First-principles data

Crystal & System & Theory & Remark & Result \\
\hline
oxygen vacancy near the a-HfO$_{2}$/a-InGa$_{3}$Zn$_{2}$O$_{8}$ interface & 1.0 Å into the amorphous HfO2 from interface 1, total charge 0, reaction: the O vacancy + H2 → 2 H on its cations & DFT-HSE06 & one path at one site in one model; the H2 is bound to the site; an end point may not be fully relaxed; the reactants have a lower arrangement; not checked against measurements & ΔE$_{IS}$ vs. neutral site + H$_{2}$(g) 0.09 eV \\
oxygen vacancy near the a-HfO$_{2}$/a-InGaZn$_{4}$O$_{7}$ interface & 0.9 Å into the amorphous InGaZn4O7 from interface 2, total charge 0, reaction: the O vacancy + H2 → 2 H on its cations & DFT-r2SCAN & one path at one site in one model; not checked against measurements & ΔE$_{IS}$ vs. neutral site + H$_{2}$(g) 0.66 eV; final-state energy relative to the isolated neutral site and gas-phase H$_{2}$ 0.29 eV \\
regular Si-O bond near the interface of HfO2/SiO2 on Si(001) & 1.7 Å into the amorphous SiO2 from interface 1, the upper (001) face of Si against SiO2, total charge 0, reaction: among the atoms of Si-O + H2, a step that breaks Hf-H and H-H and forms O-H and Si-H & RPBE & one path at one site in one model; not checked against measurements & ΔE$_{IS}$ vs. neutral site + H$_{2}$(g) 0.00 eV; final-state energy relative to the isolated neutral site and gas-phase H$_{2}$ 2.00 eV \\
V_O near the interface of SiO$_{2}$ on Si$_{0.75}$Ge$_{0.25}$(001), Si$_{0.75}$Ge$_{0.25}$ lattice-matched in plane to Si & 0.1 Å into the amorphous SiO2 from interface 1, total charge 0, reaction: Si-Si + H2 → Si-H + H-Si & r2SCAN+rVV10 & one path at one site in one model; not checked against measurements & ΔE$_{IS}$ vs. neutral site + H$_{2}$(g) 0.15 eV; transition-state energy relative to the isolated neutral site and gas-phase H$_{2}$ 2.33 eV; final-state energy relative to the isolated neutral site and gas-phase H$_{2}$ -0.34 eV \\
vacant O site near the interface of orthorhombic-phase Hf$_{0.5}$Zr$_{0.5}$O$_{2}$(100) on amorphous SiO$_{2}$ & 0.3 Å into the orthorhombic Hf0.5Zr0.5O2 from interface 1, total charge 0, reaction: the O vacancy + H2 → 2 H on its cations & DFT-HSE06 & one path at one site in one model; the bonds that change differ from those named; the reactants have a lower arrangement; not checked against measurements & ΔE$_{IS}$ vs. neutral site + H$_{2}$(g) 0.56 eV \\
V_O defect in the interface region of GeO$_{2}$ on Ge(001) & 5.1 Å into the amorphous GeO2 from interface 2, total charge 0, reaction: Ge-Ge + H2 → Ge-H + H-Ge & DFT-r2SCAN & one path at one site in one model; may include a change elsewhere in the stack; not checked against measurements & ΔE$_{IS}$ vs. neutral site + H$_{2}$(g) 0.00 eV; transition-state energy relative to the isolated neutral site and gas-phase H$_{2}$ 1.54 eV; final-state energy relative to the isolated neutral site and gas-phase H$_{2}$ -0.90 eV \\
regular network Ga-O bond near the interface of a-InGaZnO$_{4}$ with an a-HfO$_{2}$ overlayer & 1.4 Å into the amorphous InGaZnO4 from interface 2, total charge 0, reaction: among the atoms of Ga-O + H2, a step that breaks Ga-O and H-H and forms Ga-O, In-H, Zn-O and O-H & HISS & one path at one site in one model; not checked against measurements & ΔE$_{IS}$ vs. neutral site + H$_{2}$(g) 1.39 eV; final-state energy relative to the isolated neutral site and gas-phase H$_{2}$ 1.21 eV \\
near-interface O vacancy in HfO$_{2}$/SiO$_{2}$/strained Si$_{0.75}$Ge$_{0.25}$(001) (in-plane lattice constant of Si) & 1.2 Å into the amorphous SiO2 from interface 1, the upper (001) face of Si0.75Ge0.25 against SiO2, total charge 0, reaction: Si-Si + H2 → Si-H + H-Si & HISS & one path at one site in one model; not checked against measurements & ΔE$_{IS}$ vs. neutral site + H$_{2}$(g) -0.24 eV; transition-state energy relative to the isolated neutral site and gas-phase H$_{2}$ 1.88 eV; final-state energy relative to the isolated neutral site and gas-phase H$_{2}$ -1.85 eV \\